Computed values

r²SCAN gives the (10-10) surface of MgLaCu [P-62m] (13.2 Å film) an average DOS within approximately ±0.2 eV of the Fermi level of 0.986 states/eV per atom. LDA gives the (10$\bar{1}$1) surface of Ta$_3$In$_2$Se$_6$ [R32, no. 155] (10.1 Å film) an average DOS within approximately ±0.2 eV of the Fermi level of 0.401 states/eV per atom. r²SCAN predicts that the (001) surface of TaPt [Pmma, no. 51] (9.9 Å film) has an average DOS within approximately ±0.2 eV of the Fermi level of 0.816 states/eV per atom. vdW-DF2 predicts that a (11$\bar{2}$0) surface slab of SrCu$_3$ (about 10 Å thick, with Zn for the outermost Cu) (remark: doubtful) has an average DOS within approximately ±0.2 eV of the Fermi level of 0.430 states/eV per atom. BLYP gives HfRu$_2$Ge [Fm$\bar{3}$m, no. 225] (remark: doubtful) an average DOS within approximately ±0.2 eV of the Fermi level of 0.110 states/eV per atom. HSE06 gives the (100) surface of LaZnNiGe$_2$ [I$\bar{4}$m2, no. 119] (6.2 Å film) (remark: doubtful) an average DOS within approximately ±0.2 eV of the Fermi level of 0.340 states/eV per atom. HSE06 predicts that the (001) surface of Sr3ZnIn [Cmcm] (11.3 Å film) has an average DOS within approximately ±0.2 eV of the Fermi level of 0.475 states/eV per atom. r²SCAN predicts that a (001) surface slab of ZrTaSi (about 7 Å thick (on the ordered crystal's own axes)) has an average DOS within approximately ±0.2 eV of the Fermi level of 0.633 states/eV per atom. HSE06 predicts that the (101) surface of BaIr$_2$Sn$_2$ [I4/mmm, no. 139] (12.5 Å film) has an average DOS within approximately ±0.2 eV of the Fermi level of 0.317 states/eV per atom. r2SCAN+rVV10 gives TiCoNi4Al4 [Cm] an average DOS within approximately ±0.2 eV of the Fermi level of 0.453 states/eV per atom. HSE06 gives the (010) surface of LaScC [Pmmn, no. 59] (18.3 Å film) an average DOS within approximately ±0.2 eV of the Fermi level of 0.501 states/eV per atom. rVV10 gives a 2D form of Ta$_2$AgF$_{12}$ [P$\bar{1}$, no. 2] (1 layer) an average DOS within approximately ±0.2 eV of the Fermi level of 0.375 states/eV per atom.